{"formula": "O₃ adsorption complex on graphite(0001)", "case": "molecular adsorption, coverage 0.77 nm⁻²", "xc": "r2SCAN+rVV10", "shortest nonbonded distance from adsorbate O to surface C [Å]": 3.00, "largest change in O-O bond length on adsorption [Å]": 0.024}